Simulation summary

1. D03 FeCo3: WC (remark: doubtful: it includes the strain energy of another functional's geometry) enthalpy of mixing ΔH_mix with respect to pure Im-3m iron and Im-3m cobalt -27.19 meV atom⁻¹
2. D03 Fe3Co: WC (remark: doubtful: it includes the strain energy of another functional's geometry) enthalpy of mixing ΔH_mix with respect to pure Im-3m iron and Im-3m cobalt -43.89 meV atom⁻¹